zinc tin oxide ZnSn$_{3}$O$_{4}$, 2D slab by HSEsol (remark: doubtful) -> CBM depth below vacuum 2.2 eV